Ti3InO (Cmcm), neutral titanium-site vacancy (15-fold site), 30-atom cell
functional: DFT-HSE06
density of states within about 0.4 eV of the Fermi energy: 0.430 states/eV per atom

CsYbCl3 (R-3m), rubidium substitutional on cesium, 1 in 7
functional: DFT-PBEsol
energy of substitution: 0.28 eV

1T-palladium diselenide (P-3m1), 2D form, 2 layers
functional: r2SCAN+rVV10
density of states within about 0.2 eV of the Fermi energy: 0.410 states/eV per atom

WMoCrC3 (P3m1)
functional: HSEsol
density of states within about 0.2 eV of the Fermi energy: 0.157 states/eV per atom

YWN3 (C2/m), (010) surface, 7.1 Å film
functional: HSE12s
computed minimum direct energy gap: 1.894 eV

Mn2Rh3Sb (P-3m1), Cu substituting for Mn, 1 in 12
functional: MACE-MPA-0 (machine-learned potential)
energy of substitution: 0.27 eV

MoCo2(001) surface (Cmcm), 8.2 Å film
functional: DFT-PBEsol
computed energy gap: 0.00 eV

Pd3In(100) surface (Pmmn), 9.2 Å film
functional: DFT-HSE06
E_vac − EF: 4.74 eV

LiNbO3-type zinc metagermanate, arsenic substitutional on germanium, 1 in 8
functional: DFT-r2SCAN
lattice parameter a: 5.033 angstrom
cell parameter along the c axis: 13.17 angstrom
mean dopant–neighbour distance over the 6 closest atoms: 1.981 angstrom
ΔV/V (per-atom volumes): 1.625 %

CuZnP2O7 (C2), arsenic substitutional on oxygen (site 1 of 4), 1 in 28
functional: DFT-PBEsol
total magnetization of the cell: 2.981 μB
highest spin moment of any atom: 0.641 μB

Rb2PdH4 (I4/mmm)
functional: GW (G0W0@r2SCAN)
computed minimum direct energy gap: 4.569 eV

Ca2Cu4SiGe(10-10) surface (P-3m1), 7.1 Å film
functional: DFT-r2SCAN
remark: doubtful
E_vac − EF: 3.33 eV